monoclinic Ba4SnAt4 [C2/m, #12] / r2SCAN+rVV10 / calculated smallest direct gap 0.47 eV / calculated band gap with SOC 0.38 eV / calculated direct band gap with SOC 0.45 eV
cubic NiCo3Se4 [P-43m, #215] / HSE06 hybrid DFT / calculated smallest direct gap 0.80 eV
triclinic CoV3O8 [P1, #1] / HSE06 hybrid DFT / calculated smallest direct gap 2.18 eV
Na4AgBr5 [Immm] / HSE06 hybrid DFT / calculated smallest direct gap 4.08 eV / calculated band gap with SOC 3.74 eV
trigonal cesium hexafluororhenate(IV) [P-3m1, #164] / r2SCAN meta-GGA / calculated smallest direct gap 2.71 eV / calculated band gap with SOC 2.34 eV
monoclinic LiFe2Br6 [C2/c, #15] / HSE06 hybrid DFT / calculated smallest direct gap 1.96 eV
cubic FrK2Sb [Fm-3m, #225] / HSE06 hybrid DFT / calculated smallest direct gap 1.41 eV / calculated band gap with SOC 1.20 eV / calculated direct band gap with SOC 1.20 eV
triclinic C12H9NO4S2 [P-1, #2] / HSE06 hybrid DFT / calculated smallest direct gap 4.64 eV / calculated band gap with SOC 4.56 eV
HgTiCl3 [P-1] / HSE06 hybrid DFT / calculated smallest direct gap 0.66 eV / calculated band gap with SOC 0.54 eV
Cs2KSr2Cl7 [I4/mmm] / HSE06 hybrid DFT / calculated smallest direct gap 6.22 eV / calculated band gap with SOC 6.08 eV
Ba3Ga2HfO8 [P-3m1] / HSE06 hybrid DFT / calculated smallest direct gap 5.47 eV / calculated band gap with SOC 5.43 eV / calculated direct band gap with SOC 5.44 eV
orthorhombic K2Np2O7 [Imma, #74] / HSE06 hybrid DFT / calculated smallest direct gap 3.50 eV